DFT (r2SCAN) run on BaPdZn2 (R-3m, rhombohedral) finished: permittivity at 633 nm (ε1) = -8.2, permittivity at 633 nm (ε2) = 10
DFT (r2SCAN) run on La3Pt4Al2 (C2/m) finished: permittivity at 633 nm (ε1) = -3.8, permittivity at 633 nm (ε2) = 13
DFT (r2SCAN) run on Ta3Ge2 (P4/mbm, tetragonal) finished: permittivity at 633 nm (ε1) = -0.83, permittivity at 633 nm (ε2) = 25
DFT (r2SCAN) run on Y3Rh9Sn3B2 (P-62m) finished: permittivity at 633 nm (ε1) = 2.3, permittivity at 633 nm (ε2) = 20
DFT (r2SCAN) run on CrNi6In (P4/mmm, tetragonal) finished: permittivity at 633 nm (ε1) = -16, permittivity at 633 nm (ε2) = 30
DFT (r2SCAN) run on Ca5Pt4Ag (P4/mmm, tetragonal) finished: permittivity at 633 nm (ε1) = -16, permittivity at 633 nm (ε2) = 14
DFT (r2SCAN) run on Sr5SnGe2 (I4/mcm) finished: permittivity at 633 nm (ε1) = 17, permittivity at 633 nm (ε2) = 13
DFT (r2SCAN) run on Sc2AlN (P6_3/mmc, hexagonal) finished: permittivity at 633 nm (ε1) = 3.6, permittivity at 633 nm (ε2) = 11
DFT (r2SCAN) run on TaRuRhCu (F-43m, cubic) finished: permittivity at 633 nm (ε1) = 4.3, permittivity at 633 nm (ε2) = 20
DFT (r2SCAN) run on MoIr (P4/mmm, tetragonal) finished: permittivity at 633 nm (ε1) = 2.4, permittivity at 633 nm (ε2) = 36
DFT (r2SCAN) run on CaNiZn (Pnma, orthorhombic) finished: permittivity at 633 nm (ε1) = -11, permittivity at 633 nm (ε2) = 19
DFT (r2SCAN) run on LaYCu4Sn4 (P4mm, tetragonal) finished: permittivity at 633 nm (ε1) = 0.02, permittivity at 633 nm (ε2) = 22
r2SCAN+rVV10 run on Ag4SiTe5 (I4, tetragonal) finished: permittivity at 633 nm (ε1) = 1.1, permittivity at 633 nm (ε2) = 8.3
DFT (r2SCAN) run on YCu4Ge2 (Cmmm) finished: permittivity at 633 nm (ε1) = -2.8, permittivity at 633 nm (ε2) = 14
DFT (r2SCAN) run on TiPt6Zn5 (C2/m) finished: permittivity at 633 nm (ε1) = 3.9, permittivity at 633 nm (ε2) = 24
r2SCAN+rVV10 run on NiV2S6 (C2/m, monoclinic) finished: permittivity at 633 nm (ε1) = 11, permittivity at 633 nm (ε2) = 12
DFT (r2SCAN) run on CuAg2Al6 (Immm) finished: permittivity at 633 nm (ε1) = 2.3, permittivity at 633 nm (ε2) = 8.2
DFT (r2SCAN) run on NiIrGe2 (Pmc2_1, orthorhombic) finished: permittivity at 633 nm (ε1) = 4.9, permittivity at 633 nm (ε2) = 22
DFT (r2SCAN) run on Mg2RuIn (Imm2, orthorhombic) finished: permittivity at 633 nm (ε1) = 9.1, permittivity at 633 nm (ε2) = 17
DFT (r2SCAN) run on CaScMgIn (F-43m, cubic) finished: permittivity at 633 nm (ε1) = -3.1, permittivity at 633 nm (ε2) = 14
DFT (r2SCAN) run on Ba2Pd3AgIn4 (P-4m2, tetragonal) finished: permittivity at 633 nm (ε1) = -13, permittivity at 633 nm (ε2) = 13
DFT (r2SCAN) run on TaNiSi (P21/m) finished: permittivity at 633 nm (ε1) = 8.4, permittivity at 633 nm (ε2) = 21
DFT (r2SCAN) run on Ni12ZnB5 (Immm) finished: permittivity at 633 nm (ε1) = -6.9, permittivity at 633 nm (ε2) = 22
DFT (r2SCAN) run on Sc2W3Si4 (P2_1/c, monoclinic) finished: permittivity at 633 nm (ε1) = 2.6, permittivity at 633 nm (ε2) = 21
DFT (r2SCAN) run on La4CuIn12 (Im-3m) finished: permittivity at 633 nm (ε1) = -18, permittivity at 633 nm (ε2) = 21
DFT (r2SCAN) run on La2NiRh (Amm2) finished: permittivity at 633 nm (ε1) = 1.1, permittivity at 633 nm (ε2) = 27
DFT (r2SCAN) run on Cu6GaAl (Pmm2) finished: permittivity at 633 nm (ε1) = -14, permittivity at 633 nm (ε2) = 5.0
DFT (r2SCAN) run on HfRh5Si (P4/mmm, tetragonal) finished: permittivity at 633 nm (ε1) = -1.9, permittivity at 633 nm (ε2) = 19
DFT (r2SCAN) run on Nd3Ni2Sn7 (Cmmm, orthorhombic) finished: permittivity at 633 nm (ε1) = -4.2, permittivity at 633 nm (ε2) = 21
DFT (r2SCAN) run on Ca3MgSn (Cmcm, orthorhombic) finished: permittivity at 633 nm (ε1) = -3.2, permittivity at 633 nm (ε2) = 17
DFT (r2SCAN) run on Ta4C2SbP (P-6m2, hexagonal) finished: permittivity at 633 nm (ε1) = 2.0, permittivity at 633 nm (ε2) = 24
DFT (r2SCAN) run on Sc3TlB (Pm-3m, cubic) finished: permittivity at 633 nm (ε1) = 5.1, permittivity at 633 nm (ε2) = 12